Calculated properties

PBEsol predicts that Ag5Co (space group Cmmm, No. 65) (remark: not the ground state) has a volume of 15.8 Å³/atom. PET-MAD-S 1.6 (machine-learned potential) gives AuNi4Sc (space group F-43m, No. 216) (+2.4% [111] uniaxial strain) a volume of 13.0 Å³/atom. WC predicts that LaScNi2Ga2 (space group P-3m1) has a volume of 17.8 Å³/atom. PBEsol predicts that In3Na3S5Se (space group P31m, No. 157) (at 1.5 GPa) has a volume of 20.8 Å³/atom.